tetragonal RbNbO3 [P4mm]; SCAN (remark: doubtful); conduction-band effective mass 0.53 m_e
orthorhombic TaVCN [Pmm2], (2+2) SL; GGA-PBEsol; D_calc 10.76 g/cm3; average distance from each atom to its closest neighbor 2.126 Å; unit-cell parameter a 2.895 Å; b-axis length 11.04 Å; c-axis lattice parameter 4.983 Å; N–neighbour distance averaged over the 6 closest atoms 2.164 Å
MoSe2, two-dimensional crystal, bilayer, one layer rotated by 180°, Se at the hollow site; PBE+D3(BJ); bilayer binding energy 0.492 J/m^2
orthorhombic RbLaHfZrO6 [Amm2], (2+2) SL; GGA-PBE; Hf–neighbour distance averaged over the 6 closest atoms 2.092 Å